First-principles data

InGaPSb (R3m), +3.6% strain along the [0001] axis, no transverse cell relaxation / r2SCAN / DOS within ~0.2 eV of EF 0.070 states/eV per atom / strain energy Es 12.54 meV atom⁻¹ / σ_uniaxial (tensile > 0) 3.928 GPa
Ti2RuNiAl2 (P-6m2) / LDA / DOS within ~0.2 eV of EF 0.755 states/eV per atom
Ti2TaCd (Fm-3m) / LAK / DOS within ~0.2 eV of EF 1.296 states/eV per atom / average band velocity magnitude at EF 2.742 10⁵ m/s
ZrSi2 (P6/mmm) / LDA / DOS within ~0.2 eV of EF 0.523 states/eV per atom / average band velocity magnitude at EF 7.244 10⁵ m/s
Sc2Au4ZnGa (P4/mmm), keeping the Sc2Rh4ZnGa lattice / HSE06 / DOS within ~0.2 eV of EF 0.330 states/eV per atom
RhGe2 (Pnnm) / PBEsol / DOS within ~0.2 eV of EF 0.363 states/eV per atom / arithmetic mean of the Voigt and Reuss shear moduli 59.39 GPa / aggregate Young's modulus Y (VRH) 155.9 GPa / Drude plasma energy ħω_p averaged over directions 5.122 eV / mean ρ0 × λ over crystal directions 13.07 10⁻¹⁶ Ω m² / Poisson's ratio νH in the Hill approximation 0.313
LiPr2Se3H (Immm) / PBEsol+SOC / DOS within ~0.2 eV of EF 2.351 states/eV per atom / largest single-site spin moment (m_max) 1.911 μB / largest absolute orbital contribution to an atom's magnetic moment 1.727 μB
SrLuZn2Si2 (P-3m1), keeping the SrLaZn2Si2 lattice / HSE06 / DOS within ~0.2 eV of EF 0.374 states/eV per atom
MoWV4 (F-43m) / WC / DOS within ~0.2 eV of EF 0.583 states/eV per atom
W3Ta2C5 (P-6m2), on the lattice of W3Mo2C5 / r2SCAN-L / DOS within ~0.2 eV of EF 0.419 states/eV per atom
WCu6Sn (P4/mmm), keeping the WRh6Sn lattice / optB86b-vdW / DOS within ~0.2 eV of EF 0.690 states/eV per atom
TiRh2Zn (Fm-3m) / r2SCAN / DOS within ~0.2 eV of EF 0.140 states/eV per atom / Drude plasma energy ħω_p averaged over directions 2.425 eV / mean ρ0 × λ over crystal directions 45.69 10⁻¹⁶ Ω m²